DFT results

PBEsol ΔSCF on r²SCAN+rVV10 geometries gives a C atom (in C4H13HfO4; bonded to 3 H and O; C-O 1.44 Å) of reacted Hf(OMe)4 (turned into C4H13HfO4 (with H from the slab, on O)) on amorphous SiO2 with 2.1 OSiMe3 and 2.1 OH per nm² (coverage 0.69 per nm²) (remark: its lab check passed, but had no case like this; one small patch, and a learned potential made the glass; the surface is metastable, as it has a lower form; other products may be lower) a C 1s BE (vs. E_vac of the adsorbate-free surface, one-point calibration to experiment) of 291.42 eV.

r²SCAN ΔSCF on r²SCAN+rVV10 geometries gives a C atom (in C5HF6O2; bonded to O and 2 C; one of 2 alike) of reacted hexafluoroacetylacetone (enol) (split into C5HF6O2 (on Hf) and H (on O)) on aminated monoclinic HfO2(001), with 3.8 bridging NH2 and 3.8 bridging OH per nm² (coverage 0.95 per nm²) (remark: its lab check passed, but had no case like this; the surface is metastable, as it has a lower form; other products may be lower; less sure, as electrons probably drifted into a level that the hole pulls down) a C 1s BE (vs. E_vac of the adsorbate-free surface, one-point calibration to experiment) of 291.94 eV.